First-principles data

When SiH₃ adsorbed on Mo(321) already carrying 3.0 (CH₃)₃CN adsorbates per square nanometre (1.67 nm² cell) is calculated with rev-vdW-DF2 (remark: this method missed its lab check on clean surfaces; the layer has a lower arrangement that the search missed; the search may have missed a lower arrangement of the layer; the clean surface's cell may differ in width), the adsorption energy difference from the bare surface (positive if weaker) is -0.15 eV.
When gaseous BH(OH2) (name: aquahydridoboron) is calculated with binary-encounter-Bethe (BEB) theory on G0W0 levels//ωB97X-D3(BJ) (remark: not checked against measurements; a structure keeps a stray imaginary mode), the incident electron energy at maximum ionization cross section is 62 eV.
We ran r2SCAN+rVV10 on a 6-atom Co cluster on bare Si(100), with buckled dimers (p(2×2)) (lowest form found, unreacted with the surface) (remark: this method missed its lab check; an atom lies within the surface; a larger cell may hold a lower, longer shape; rests on an intact structure that is metastable against reacting with the surface; its magnetic state differs between methods; the reference is hcp Co, though this method puts fcc lower) and found that its energy per metal atom referenced to the bulk phase of the metal is 0.54 eV.
We ran r2SCAN on a P vacancy near the interface of pseudomorphic In0.5Ga0.5As on InP(001) (8.2 Å into the InP from interface 1, at a site bonded to 4 In, Fermi level at the VBM of In0.5Ga0.5As, against black P) (remark: one site in one model; not checked against measurements) and found that its defect formation energy in charge state +1 is 2.59 eV, its defect formation energy in charge state 0 is 2.99 eV and its defect formation energy in charge state -1 is 3.25 eV.
We ran binary-encounter-Bethe (BEB) theory on G0W0 levels//ωB97X-D3(BJ) on gaseous PdCpH (name: (cyclopentadienyl)hydridopalladium) (remark: not checked against measurements) and found that its electron-impact total ionization cross section (TICS) at 50 eV is 18.7 Å², its electron-impact total ionization cross section (TICS) at 70 eV is 19.6 Å², its electron-impact total ionization cross section (TICS) at 100 eV is 19.1 Å², its electron-impact total ionization cross section (TICS) at 200 eV is 15.3 Å², its electron-impact total ionization cross section (TICS) at 500 eV is 9.07 Å² and its electron-impact total ionization cross section (TICS) at 1000 eV is 5.53 Å².
We ran harmonic transition-state theory on r2SCAN+rVV10//rev-vdW-DF2 on the reaction Al(CH3CH(CH2)CH3)2(acac)* → Al(CH3CH(CH2)CH3)2* + acac* on Al-terminated NiAl(100) (acac: acetylacetonate) (remark: the same calculation in rev-vdW-DF2 missed its lab check on barriers; only an estimate, as no saddle converged) and found that its log10 of the forward rate constant in s⁻¹ at 200 °C is 1.6, its log10 of the forward rate constant in s⁻¹ at 300 °C is 3.8, its log10 of the forward rate constant in s⁻¹ at 400 °C is 5.4, its log10 of the backward rate constant in site⁻¹ s⁻¹ at 300 °C and unit coverages is 6.0 and its reactive sticking coefficient at 300 °C (log10) is 0.0.
When a Cl atom (in Cl5Si2; bonded to Si; Cl-Si 2.08 Å) of reacted Si2Cl6 (split into Cl5Si2 (on Ge) and Cl (on Ge)) on clean (100) surface of germanium with p(2×2) ordering of buckled dimers (coverage 0.78 per nm²) is calculated with HSE06 ΔSCF on r2SCAN+rVV10 geometries (remark: not checked against measurements; other products may be lower), the Cl 2p3/2 binding energy shift relative to Cl bonded to Si in gas-phase Si₂Cl₆ is -1.57 eV.
When V_O defect in amorphous InGaZnO₄ with a low density of 5.24 g/cm³ (Fermi level at the conduction band minimum, against ½O2) is calculated with DD-PBE0 (remark: a learned potential made the glass; not checked against measurements), the standard deviation of the formation energy over sites, charge state +2 is 0.74 eV.
When a C atom (in CH3In; bonded to 3 H and In) of reacted InMe3 (split into CH3In (on Ta) and 2 × CH3 (on Ta)) on clean Ta(110) (coverage 0.81 per nm²) is calculated with r2SCAN on r2SCAN+rVV10 geometries (remark: other products may be lower), the ground-state Bader charge of C is -0.35 e.
We ran PBEsol on HSE06 geometries on an O vacancy with added H (charge +1; 0.8 Å into the orthorhombic Hf0.5Zr0.5O2 from the interface; nearest its centre are H at 0.0 Å, Zr at 2.0 Å and Hf at 2.0 Å) in a stack of orthorhombic-phase (100) Hf₀.₅Zr₀.₅O₂ on top of a-SiO₂ (remark: atoms' shifts narrowly missed their lab check; one small model of the interface; the alloy is an ordered stand-in) and found that its defect-induced initial-state ΔE_B(O 1s) for one atom at a distance of 3.2 Å from the defect center is 0.30 eV and its defect-induced initial-state ΔE_B(Hf 4f) for one atom at a distance of 3.2 Å from the defect center is 0.19 eV.
When a vacancy of O next to a vacancy of O in θ-Al2O3 (C2/m) (charge +1, spin 1/2, on the O site with 3 Al at a mean 1.83 Å and the O site with 3 Al at a mean 1.79 Å, about C1 symmetry, nucleus: Al with 2 O at 1.78 to 1.81 Å, with the most spin) is calculated with HSE06 (remark: this charge is never the stable one; the isotropic part lacks core polarization), the smallest-magnitude principal value of the ²⁷Al hyperfine tensor is -32.0 MHz, the intermediate-magnitude principal component of A(²⁷Al) is -41.8 MHz and the largest-magnitude principal component of A(²⁷Al) is 45.1 MHz.
When an O atom (bonded to 1 Ga and 2 Zn; 3.45 Å from the defect) at interstitial H (charge -1; as H on metal; nearest metals Zn at 1.6 Å, Zn at 1.7 Å, Zn at 2.0 Å, Zn at 2.7 Å and Zn at 3.4 Å) in amorphous Ga-Zn oxide (Ga:Zn = 1:2) is calculated with HSE06 on r2SCAN geometries (remark: such values missed their lab check; a learned potential made the glass; usually not the lowest form at this charge), the C_Q(¹⁷O) is 4.73 MHz.
When a freestanding 0.59-nm-diameter nanowire oriented along the [100] direction of cubic cobalt metal (Co) (Fm3̄m, no. 225) (9 atoms per repeat, in a competing spin state with moments of up to 2.17 μB that sum to 18.29 μB) is calculated with r2SCAN on rescaled PBEsol geometries (remark: not checked against measurements; another spin state competes), the ballistic conductance per unit cross-sectional area along the wire at 300 K is 1.05 ×10¹⁵ S/m².
When the titanium–silicon complex (TiSi–SiN) in β-trisilicon tetranitride (charge +2, spin 3/2, on the N site with 3 Si at a mean 1.74 Å, about Cs symmetry) is calculated with DD-PBE0 on HSE06 geometries (remark: the ground state is unsure), the total spin population on the N atoms is 0.35 electrons, the total spin population on the Si atoms is 0.49 electrons and the total spin population on the Ti atoms is 2.16 electrons.
We ran r2SCAN+rVV10 on an unsupported 12-cation-layer (011) slab cleaved from ferroelectric o-Hf₀.₅Zr₀.₅O₂ (Pca21) (polar axis c, Hf and Zr in alternate planes, bare) (remark: not checked against measurements; includes the effect of the field from its faces' net charge; it may have no barrier to the lower form; only metastable) and found that its excess normal force per unit width per face along the 5.25 Å cell edge (positive in tension) is -2.60 N/m, its excess in-plane normal force per unit width per face perpendicular to the 5.25 Å cell edge (positive in tension) is 2.28 N/m and its magnitude of the excess shear force per unit length per face along the 5.25 Å cell edge is 1.78 N/m.
When RuSi (Pm-3m) (under a constant hydrostatic pressure of 8 GPa, in tension along [111], other stresses relaxed, stress and strain counted from the hydrostatic state) is calculated with PBEsol (remark: not checked against measurements; in r2SCAN an instability sets in before the peak), the ideal tensile strength (ITS, first local maximum in true stress) is 25.8 GPa and the ε_eng at peak tensile stress is 27.5 %.
We ran r2SCAN+rVV10 on a surface O atom (bonded to 2 La, and to Zr of the adsorbate; 0.2 Å below the adsorbate-free surface's top heavy atom) beside the adsorbed product of the step O-H* + Zr(NEtMe)4 → O-Zr(NEtMe)3* + HNEtMe on hydroxyl-covered hexagonal La₂O₃(0001) bearing 10.0 OH groups per square nanometer (coverage 0.83 per nm²) (remark: one of several forms of this termination; the surface is metastable, as it has a lower form; the product may have lower forms) and found that its minimum bond distance r_min(O–La) is 2.50 Å, its longest O–La bond is 2.51 Å and its O–Zr bond length to the adsorbate is 1.94 Å.
When an In atom (bonded to 5 O; 3.19 Å from the defect) at an O vacancy (charge +2; the missing O was bonded to 2 In and 1 Ga; nearest metals Ga at 2.1 Å, In at 2.2 Å, In at 2.3 Å, In at 3.2 Å and Zn at 3.3 Å) in amorphous In-Ga-Zn-O (In:Ga:Zn = 3:1:1) is calculated with LAK on r2SCAN geometries (remark: such values missed their lab check, which had only other elements; a learned potential made the glass; includes a lasting rearrangement of the glass), the C_Q (e²qQ/h) of ¹¹⁵In is 152 MHz.
When the vacancy–lithium complex (VN–LiAl) in w-aluminium nitride (charge 0, spin 1/2, about Cs symmetry, nucleus: Al with 3 N at 1.82 to 1.84 Å, 3.45 Å from the atom with the most spin) is calculated with PBEsol on HSE06 geometries (remark: the isotropic part lacks core polarization), the isotropic component of the aluminum-27 hyperfine interaction is 19.6 MHz and the ²⁷Al dipolar hyperfine coupling b (A_∥ = a_iso + 2b) is 7.98 MHz.
We ran r2SCAN on a Zn atom (bonded to 4 O; 3.00 Å from the defect) at an O vacancy holding one H (charge -1; as H on metal; the missing O was bonded to 3 In; nearest metals In at 1.9 Å, In at 2.0 Å, In at 2.7 Å, Zn at 3.0 Å and Zn at 3.1 Å) in amorphous In-Zn oxide (In:Zn = 2:1) (remark: not checked against measurements; a learned potential made the glass; it may ionize in a larger cell; metals trap two of the electrons, and in HSE06 such forms are almost never as stable as charge +1; without the cell's charged background, about 0.2 eV higher per unit of positive charge; with the core hole its sign may differ) and found that its Zn 1s binding energy shift without final-state effects, relative to the Zn average in the defect-free film is -0.23 eV and its initial-state contribution to the Zn 1s binding energy shift, referenced to the same atom with no defect present is 0.07 eV.
When anatase TiO2 (I41/amd) with Ta on 6.25% of the Ti sites (1.8×10²¹ cm⁻³) (periodic array of neutral dopants, at the undoped r2SCAN lattice, no spin-orbit coupling) is calculated with r2SCAN (remark: the same calculation in HSE06 missed its lab check), the computed ΔE_g on doping (host-like band edges) is 0.140 eV.
When an O atom (bonded to 3 Ga; 2.60 Å from the defect) at interstitial H (charge +1; as a hydroxyl; nearest metals Ga at 2.3 Å, Ga at 2.3 Å, Ga at 2.5 Å, Ga at 3.3 Å and Ga at 3.3 Å) in amorphous Ga-Zn mixed oxide with a molar Ga-to-Zn ratio of 5:1 is calculated with LAK on r2SCAN geometries (remark: such values missed their lab check; a learned potential made the glass), the C_Q(¹⁷O) is 5.49 MHz.
When the elementary step CH₃CH₂I* → CH₃CHI* + H* on the Ru(0001) surface precovered by 3.1 Me-amd nm⁻² (1.59 nm² cell, Me-amd: N,N'-dimethylacetamidinate) is calculated with RPBE//rev-vdW-DF2 (remark: the barrier may be too high, as the path starts above the reactants' lowest state; further bonds break past the saddle), the reverse E_a relative to isolated adsorbed products is 0.34 eV and the transition-state energy relative to the gas-phase reactant is 3.56 eV.
We ran rev-vdW-DF2 on the elementary step SiH₃CH₃* → CH₃* + SiH₃* on the Si-terminated tetragonal MoSi₂(112) slab bearing 5.6 I per nm² (1.24 nm² cell) (remark: the barrier may be far too high, as the path may not begin at the reactant's lowest pose; the surface itself rearranges; the layer rearranges into a higher form than its reference, and a lower one may exist; the search may have missed a lower arrangement of the layer) and found that its TS C···Si distance (bond cleavage) is 2.26 Å, its rigid-slab imaginary frequency at the first-order saddle point, given as a positive number is 338 cm^-1, its Q_ads^TS (Bader, net) is -0.17 e and its ZPE(TS) − ZPE(reactant state) is -0.05 eV.